Computed values

When the junction between InGaP (In content 68.75%) and AlGaAs (Al content 87.5%), (001) orientation, at the in-plane lattice constant of GaAs0.875Sb0.125 is calculated with HSE06+SOC, the conduction band offset ΔEc (positive if lower in In0.6875Ga0.3125P) is 0.246 eV, the valence band offset ΔEv (positive if lower in Al0.875Ga0.125As) is 0.0227 eV, the calculated energy gap of In0.6875Ga0.3125P is 1.65 eV and the calculated energy gap of Al0.875Ga0.125As is 1.92 eV.
We ran r2SCAN+rVV10 with HSE06 band edges on a tetragonal Cu2ZnGeS4 (103)/tetragonal CuGaS2 (103) heterostructure, lattice match 2 and found that its valence band offset ΔEv (positive if lower in CuGaS2) is 0.0849 eV and its conduction band offset ΔEc (positive if lower in CuGaS2) is -0.437 eV.
We ran r2SCAN+rVV10 with HSE06 band edges on a cubic SrHg (100) contact on cubic CsPbBr3 (100) (remark: this method failed a lab check: a barrier's change between two metals on one substrate) and found that its p-type Schottky barrier height is 1.15 eV.
We ran r2SCAN+rVV10 on cubic BeS (111)A grown on rhombohedral CrI3 (0001), lattice match 2 and found that its interface separation energy is 0.279 J/m^2, its d_min (film–substrate) is 3.56 Å and its interface dipole Δ is 0.194 eV.
When Mn2FeAl3 (space group #123) is calculated with DFT (r2SCAN), the D_calc is 5.15 g/cc, the decomposition energy (negative if stable) is 17 meV atom⁻¹, the energy of cohesion is 3.93 eV/atom and the electronic density of states at the Fermi level N(EF) is 0.48 per eV per atom.
When hexagonal Ta2AlC (0001) grown on orthorhombic Mo2C (010) is calculated with r2SCAN+rVV10, the interface separation energy is 5.38 J/m^2, the d_min (film–substrate) is 2.16 Å and the work function difference (Ta2AlC minus Mo2C) is 0.708 eV.
We ran r2SCAN+rVV10 on hexagonal Re (0001) grown on cubic RuSi (100) and found that its d_min (film–substrate) is 2.42 Å and its interface dipole Δ is 0.309 eV.
When B1 lanthanum nitride is calculated with DFT (r2SCAN), the D_calc is 6.80 g/cc, the decomposition energy (negative if stable) is 12 meV atom⁻¹ and the energy of cohesion is 5.88 eV/atom. Experimentally, it has a density of 6.85 g/cm³ (cubic, theoretical (fully dense) density) and a cohesive energy of 6.26 eV per atom.
When hexagonal TaSi2 (10-11) grown on orthorhombic Rb2S3 (010) is calculated with r2SCAN+rVV10, the d_min (film–substrate) is 2.13 Å and the interface dipole Δ is 1.09 eV.
We ran r2SCAN+rVV10 with HSE06 band edges on a CsCl-type TlCl (100)/kesterite Cu2ZnSnS4 (001) heterostructure, lattice match 2 and found that its valence band offset ΔEv (positive if lower in Cu2ZnSnS4) is -0.792 eV and its conduction band offset ΔEc (positive if lower in Cu2ZnSnS4) is 0.144 eV.
We ran r2SCAN+rVV10 with HSE06 band edges on a tetragonal SrAu2O4 (112)/TiO2 (110) [P42/mnm] heterostructure and found that its valence band offset ΔEv (positive if lower in TiO2) is 1.17 eV and its conduction band offset ΔEc (positive if lower in TiO2) is 0.919 eV.
When tetragonal MoSi2 (001) grown on hexagonal GaN (10-10) is calculated with r2SCAN+rVV10, the d_min (film–substrate) is 1.80 Å and the interface dipole Δ is 0.417 eV.
We ran r2SCAN+rVV10 on CsCl-type PrCd (100) grown on tetragonal Pb2ZrTiO6 (100) [perovskite (110)] (remark: this method failed a lab check: work of separation) and found that its interface separation energy is 3.05 J/m^2.
When GaSe monolayer contacted by CoSi2 (110) is calculated with r2SCAN+rVV10 with HSE06 band edges (remark: this method failed a lab check: a barrier's change between two contacts, against spectra), the n-type Schottky barrier height is 0.992 eV and the p-type Schottky barrier height is 2.00 eV.
We ran r2SCAN+rVV10 on I4/mmm TiAl3(101) on Cmcm CaSO4(001) and found that its d_min (film–substrate) is 1.94 Å and its interface dipole Δ is 1.22 eV.
When cubic TiRu (100) grown on proustite Ag3AsS3 (11-20) is calculated with r2SCAN+rVV10 (remark: this method failed a lab check: work of separation), the interface separation energy is 3.14 J/m^2.
When hexagonal AlN (11-20) grown on trigonal SiO2 (10-10) is calculated with r2SCAN+rVV10, the d_min (film–substrate) is 1.74 Å.
We ran r2SCAN+rVV10 with HSE06 band edges on a cubic ScPdSb (110)/rhombohedral RbLaSe2 (10-14) heterostructure and found that its valence band offset ΔEv (positive if lower in RbLaSe2) is 2.09 eV and its conduction band offset ΔEc (positive if lower in RbLaSe2) is -0.377 eV.
We ran r2SCAN+rVV10 with HSE06 band edges on an orthorhombic Mg2SiO4 (101)/cubic ZnSe (100) heterostructure and found that its valence band offset ΔEv (positive if lower in ZnSe) is -2.03 eV and its conduction band offset ΔEc (positive if lower in ZnSe) is 2.41 eV.
We ran r2SCAN+rVV10 with HSE06 band edges on a rhombohedral Sb (0001) contact on monoclinic Bi2O3 (010) (remark: this method failed a lab check: a barrier's change between two metals on one substrate) and found that its n-type Schottky barrier height is 0.620 eV and its p-type Schottky barrier height is 2.44 eV.
When B2 VTc (110) grown on pyroxene-type BiGaO3 (001) is calculated with r2SCAN+rVV10, the d_min (film–substrate) is 1.83 Å and the interface dipole Δ is -0.374 eV.
When a cubic SiGe (110)/cubic BAs (110) heterostructure is calculated with r2SCAN+rVV10 with HSE06 band edges, the valence band offset ΔEv (positive if lower in BAs) is -0.253 eV and the conduction band offset ΔEc (positive if lower in BAs) is -0.999 eV.
When fcc Au (100) grown on orthorhombic Ba2PdF6 (111), lattice match 2 is calculated with r2SCAN+rVV10 (remark: this method failed a lab check: work of separation), the interface separation energy is 0.321 J/m^2.
We ran r2SCAN+rVV10 on orthorhombic NbB (010) grown on α-Ge3N4 (10-10) (remark: this method failed a lab check: work of separation) and found that its interface separation energy is 3.93 J/m^2.